Calculated properties

DFT-r2SCAN run on Ca2Cu2Ge (C2/c) finished: unscreened plasma energy of free electrons = 2.04 eV, least unscreened plasma energy over polarisations = 1.53 eV, lowest plasmon = 12.52 eV, plasmonic quality −ε1/ε2 at 633 nm = 0.25, sunlight absorbed by an opaque piece = 43 %, daylight through a 10 nm film = 29 %